DFT results

With LDA, we obtain for a neutral V_Nb center in ordered Ta0.5Nb0.5S0.5Se1.5 [P3m1] (supercell of 24 atoms) a N(E) within ~0.4 eV of EF of 0.587 states/eV per atom.
Calculations on Al substituting for Si in orthorhombic PtSi [Pnma] (25% Al) with GGA-PBEsol yield a N(E) within ~0.4 eV of EF of 0.206 states/eV per atom.
Calculations on Ti4Nb3Al9 [P4/mmm] with WC yield a N(E) within ~0.4 eV of EF of 0.647 states/eV per atom.
With optB88-vdW, we obtain for a neutral Al interstitial in NbAl12 [Im-3] (26-atom cell) a N(E) within ~0.4 eV of EF of 0.371 states/eV per atom.